{"formula": "NiHfSi3", "sg": "Cmmm, no. 65", "xc": "r2SCAN meta-GGA", "bulk modulus B0 [GPa]": 161}
{"formula": "SrRhZn2", "sg": "Cmcm", "xc": "r2SCAN meta-GGA", "imaginary part of the dielectric constant due to interband transitions at 0.5 eV": 46, "imaginary part of the dielectric constant due to interband transitions at 0.75 eV": 31, "imaginary part of the dielectric constant due to interband transitions at 1 eV": 29, "imaginary part of the dielectric constant due to interband transitions at 1.25 eV": 20, "imaginary part of the dielectric constant due to interband transitions at 1.5 eV": 24, "imaginary part of the dielectric constant due to interband transitions at 2 eV": 15}